RbKNpBr6 [P-31c] | r2SCAN+rVV10 | magnetisation: 0.097 T
CeAgAl₃ [I4mm] | r²SCAN | plasma frequency: 3.28 eV | rms Fermi velocity: 5.55 ×10⁵ m/s | resistivity times mean free path: 26.2 ×10⁻¹⁶ Ω m² | lowest plasma frequency: 3.12 eV | highest plasma frequency: 3.36 eV | resistivity times mean free path along best axis: 25.3 ×10⁻¹⁶ Ω m²
PdTi₂S₄ [Fd3̄m] | r²SCAN | colour CIELAB (L*): 74 | colour CIELAB (a*): 5 | colour CIELAB (b*): 15 | colour CIELAB (C*): 16
Ba₇AgGa₅Se₁₅ [P31c] | r2SCAN+rVV10 shifted to the HSE06 gap | refractive index at long wavelengths: 2.42 | electronic permittivity: 5.84 | refractive index at 589 nm: 2.57 | birefringence at long wavelengths: 0.025 | birefringence at 589 nm: 0.026 | Abbe number: 12
Ba₂Ag₃AuBi₄ [P4̄m2] | r2SCAN+rVV10 | mean Bader basin volume (Ba): 29.0 Å³ | mean Bader basin volume (Ag): 24.0 Å³ | mean Bader basin volume (Au): 27.3 Å³ | mean Bader basin volume (Bi): 32.5 Å³
BaAgS₅ [C2/c] | r2SCAN+rVV10 | sunlight absorbed by an opaque piece: 75 % | daylight through a 10 nm film: 80 % | width of hyperbolic range: 0.30 eV | mean interband ε2 from 800 to 2500 nm: 5.9
Zr₈Co₂Zn [C2/m] | r²SCAN | interband ε2 (3 eV): 19 | interband ε2 (5 eV): 8.2
pseudolyonsite (copper(II) orthovanadate) | r²SCAN | electron effective mass: 14.00 m_e
SrCu₂As₂ [P4/nmm] | r²SCAN | unscreened plasma energy of free electrons: 4.59 eV | least unscreened plasma energy over polarisations: 2.46 eV | lowest plasmon: 14.63 eV | sunlight absorbed by an opaque piece: 49 % | daylight through a 10 nm film: 56 % | width of hyperbolic range: 0.39 eV
Ca8Ga2Ge [C2/m] | r²SCAN | electrons per atom (filled shells, Ga 4s): 1.6 | band centre from the Fermi level (filled shells, Ga 4s): -5.96 eV | electrons per atom (filled shells, Ga 4p): 3.8 | band centre from the Fermi level (filled shells, Ga 4p): -1.29 eV | electrons per atom (filled shells, Ge 4s): 1.7 | band centre from the Fermi level (filled shells, Ge 4s): -8.22 eV
Th6AsP2S3 [C2/m] | r²SCAN | formation energy: -1.9 eV/atom
Y₂MgZr₃N₆ [C2/m] | r²SCAN | resistivity times mean free path along worst axis: 17.7 ×10⁻¹⁶ Ω m²
Mg₂Ir₃Si [Cmmm] | r²SCAN | permittivity at 633 nm (ε1): 1.1 | permittivity at 633 nm (ε2): 16
HfNiRhGa [F4̄3m] | r²SCAN | mean Bader charge (Hf): 1.66 e | mean Bader charge (Ni): -0.53 e | mean Bader charge (Rh): -1.27 e | mean Bader charge (Ga): 0.14 e
V₄SiSe₄S₄ [F4̄3m] | r²SCAN | magnetic moment: 0.0 μB/atom
MnSn₂F₆ [C2/c] | r2SCAN+U | mean Bader charge (Mn): 1.64 e | mean Bader charge (Sn): 1.60 e | mean Bader charge (F): -0.81 e